When Al$_{2}$AsIn$_{6}$N$_{7}$ [Cm, monoclinic] (applied [001]–[010] shear of +1.12%) is calculated with PBE, the nearest-neighbor distance averaged over all atoms is 2.100 Å, the shortest bond length from As to its first coordination sphere is 2.498 Å and the maximum distance from As to its first-shell neighbors is 2.568 Å. We ran PBE on AlC$_{2}$GeTi$_{4}$ [P$\bar{6}$m2, hexagonal] (ε$_{biax}$ = +2.4% in the (0001) plane, all other strains zero) and found that its nearest-neighbor distance averaged over all atoms is 2.323 Å, its shortest bond length from Ge to its first coordination sphere is 2.797 Å and its maximum distance from Ge to its first-shell neighbors is 3.152 Å. When WS [P-6m2] (on the lattice of NbS) is calculated with r²SCAN, the nearest-neighbor distance averaged over all atoms is 2.524 Å and the average W-site bond length (6 nearest neighbors) is 2.524 Å. We ran PBEsol on caesium lead triiodide (CsPbI$_{3}$) [Pm$\bar{3}$m, cubic] (at the lattice parameters of RbPbI$_{3}$) and found that its nearest-neighbor distance averaged over all atoms is 3.373 Å and its average Cs-site bond length (12 nearest neighbors) is 4.405 Å. We ran PBEsol on CoCu [Pmmn, orthorhombic] (at the lattice parameters of PtCu) (remark: doubtful) and found that its nearest-neighbor distance averaged over all atoms is 2.531 Å. We ran PBEsol on rutile (titanium(IV) oxide) (applied [110]–[001] shear of +5.4%) and found that its nearest-neighbor distance averaged over all atoms is 1.935 Å, its shortest bond length from Ti to its first coordination sphere is 1.923 Å and its maximum distance from Ti to its first-shell neighbors is 1.981 Å. We ran PBEsol on a two-dimensional crystal of Bi$_{4}$S$_{3}$Te$_{3}$ (under an in-plane biaxial strain of +2.4%) and found that its nearest-neighbor distance averaged over all atoms is 2.862 Å, its vertical distance between the top and bottom atoms is 7.583 Å, its shortest bond length from S to its first coordination sphere is 2.714 Å and its maximum distance from S to its first-shell neighbors is 3.201 Å. When AlGa$_{2}$N$_{3}$ [P3m1, trigonal] (ε$_{biax}$ = +4.5% in the (0001) plane, all other strains zero) is calculated with PBEsol, the nearest-neighbor distance averaged over all atoms is 1.956 Å, the shortest bond length from Ga to its first coordination sphere is 1.971 Å and the maximum distance from Ga to its first-shell neighbors is 2.007 Å. We ran r²SCAN+rVV10 on HfPtSe$_{4}$ [C2/m, monoclinic] (ε$_{biax}$ = +2% in the (100) plane, all other strains zero) and found that its nearest-neighbor distance averaged over all atoms is 2.578 Å, its shortest bond length from Se to its first coordination sphere is 2.555 Å and its maximum distance from Se to its first-shell neighbors is 2.686 Å. When Al$_{4}$Co$_{2}$Pt [Cm, monoclinic] (at the lattice parameters of Co$_{2}$NiAl$_{4}$) is calculated with r²SCAN, the nearest-neighbor distance averaged over all atoms is 2.415 Å and the average Pt-site bond length (14 nearest neighbors) is 2.695 Å. We ran PBEsol on a two-dimensional crystal of tantalum(IV) selenide (TaSe$_{2}$) (under an in-plane biaxial strain of +2%) and found that its nearest-neighbor distance averaged over all atoms is 2.603 Å, its vertical distance between the top and bottom atoms is 3.297 Å, its shortest bond length from Se to its first coordination sphere is 2.603 Å and its maximum distance from Se to its first-shell neighbors is 2.603 Å. When N$_{4}$Ta$_{3}$W$_{3}$ [P4mm, tetragonal] (uniaxial [001] strain of +2.25%, laterally clamped) is calculated with r²SCAN, the nearest-neighbor distance averaged over all atoms is 2.196 Å, the shortest bond length from W to its first coordination sphere is 2.178 Å and the maximum distance from W to its first-shell neighbors is 2.332 Å.